## C substituting for Si at the Σ5 (310)[001] symmetric tilt grain boundary in fluorite CoSi2, 1.12 solute atoms per nm²
DFT (PBEsol) results
remark: not checked against measurements; a lower structure may exist
lowest segregation energy relative to the same kind of site in bulk CoSi2 (negative if bound): -1.83 eV